Within GGA-PBEsol, GaHCl (space group I4/mmm) is found to have a computed Eg of 2.79 eV.